Task: estimate the HSE result for an N dangling bond backed by three Ga, with the N replaced by O, near the SiO2/polar GaN interfaces (1.1 Å into the GaN from interface 2, the N face, (000-1), of GaN against SiO2) (remark: one site in one model; not checked against measurements).
Answer: passivation reaction energy (negative if exothermic) exchanging atoms with O2 molecules and N2 molecules (Fermi level at mid-gap of GaN) -4.38 eV

Q: What does PBEsol ΔSCF on r2SCAN+rVV10 geometries give for an O atom (bonded to H and C, and to Al of the surface) of intact adsorbed acetylacetone (enol) on clean amorphous Al2O3 surface (coverage 0.90 per nm²) (remark: one small patch, and a learned potential made the glass; at best metastable, as a reacted form is lower)?
A: The core-level O 1s binding energy (from the vacuum level of the adsorbate-free surface, calibrated to one measured line) is 539.26 eV and the core-level O 1s binding-energy shift (relative to the substrate's own line) is 2.37 eV.